Simulation summary

formula; symmetry; system; functional; WF [eV]
NbWTc2; Fm-3m; (110) surface; r2SCAN; 4.62